| Crystal | Symmetry | Case | Theory | Result | expt. |
|---|---|---|---|---|---|
| HgC₄N₂H₄Cl₂ | C2/m | - | r²SCAN+rVV10 | bulk over shear modulus 2.84; longitudinal sound speed 3.00 km/s; transverse sound speed 1.47 km/s; mean sound speed 1.65 km/s; Debye temperature 210 K; minimum lattice thermal conductivity 0.60 W/(m K) | - |
| Cs₂BaCd₂S₄ | C2/m | - | r²SCAN+rVV10 shifted to the HSE06 gap | refractive index at 589 nm (at 7° from c) 2.15; refractive index at 589 nm (along b) 2.20; refractive index at 589 nm (nearly perpendicular to the bc plane) 2.21 | - |
| Tl2PdI2Br2 | Pmm2 | - | r²SCAN+rVV10 | field gradient Vzz (I) 52.8 ×10²¹ V/m²; field gradient's asymmetry (I) 0.00; quadrupole coupling size (I) 878 MHz; highest NQR line (I) 264 MHz; field gradient Vzz (Br) 28.3 ×10²¹ V/m²; field gradient's asymmetry (Br) 0.13 | - |
| KCo(HCO₂)₃ | C2/c | - | HSE06 | calculated band gap 4.67 eV | - |
| AgSnGeO5 | C2/c | - | r²SCAN | mean Bader charge (Ag) 1.06 e; mean Bader charge (Sn) 2.64 e; mean Bader charge (Ge) 2.48 e; mean Bader charge (O) -1.24 e | - |
| C7H3CdNO4 | P21/c | - | r²SCAN+rVV10 | volume 10.4 Å³ per atom | - |
| Na2BiAcF8 | Pmmm | - | r²SCAN | mean Bader charge (Na) 0.92 e; mean Bader charge (Bi) 2.27 e; mean Bader charge (Ac) 2.47 e; mean Bader charge (F) -0.82 e | - |
| Ca₂Pd₆B | P4/mmm | - | r²SCAN | states at the Fermi level 0.20 per eV per atom | - |
| Ra₄ZrRu₃O₁₂ | R3̄m | 99Ru Mössbauer parameters | r²SCAN | mean isomer shift against Ru metal -0.26 mm/s | - |
| AlCrNbO₆ | P4₂nm | - | r²SCAN+U | gap slope with pressure 6.0 meV/GPa; calculated gap slope with log volume -1.42 eV; calculated least direct gap slope with log volume -1.65 eV; log moment slope with log volume 0.80; hydrostatic bulk modulus 239 GPa | - |
| MgCuAl | Fmmm | - | r²SCAN | energy of formation -0.15 eV per atom | - |
| Ti2Zn | Cmcm | - | r²SCAN | interband ε2 (0.5 eV) 62; interband ε2 (0.75 eV) 53; interband ε2 (1 eV) 48; interband ε2 (1.25 eV) 36; interband ε2 (1.5 eV) 27; interband ε2 (2 eV) 24 | - |
| Hf₂Pd₉Ga | P4/mmm | - | r²SCAN | nearest neighbours (Pd–Ga) 2.76 Å; nearest neighbours (Pd–Pd) 2.76 Å; nearest neighbours (Hf–Pd) 2.77 Å | - |
| RhTaO4 | P2/c | - | r²SCAN | electrons per atom (filled shells, Rh 4d) 7.2; band centre from the valence band top (filled shells, Rh 4d) -2.56 eV; electrons per atom (filled shells, Ta 5d) 2.3; band centre from the valence band top (filled shells, Ta 5d) -5.51 eV; electrons per atom (filled shells, O 2p) 4.9; band centre from the valence band top (filled shells, O 2p) -4.59 eV | - |
| Zr₂NiPtCu₂In₂ | P4̄m2 | - | r²SCAN | interband ε2 (0.5 eV) 6.7; interband ε2 (0.75 eV) 21; interband ε2 (1 eV) 42; interband ε2 (1.25 eV) 31; interband ε2 (1.5 eV) 25; interband ε2 (2 eV) 15 | - |
| type-V clathrate Si | - | - | r²SCAN | bulk over shear modulus 1.65; longitudinal sound speed 8.62 km/s; transverse sound speed 4.99 km/s; mean sound speed 5.54 km/s; Debye temperature 577 K; minimum lattice thermal conductivity 1.3 W/(m K) | Si (Fd-3m): longitudinal speed of sound = 9.05 km/s, transverse speed of sound = 5420 m/s (average value); Si (diamond, Fd-3m): Debye temperature = 647 K (0 K) |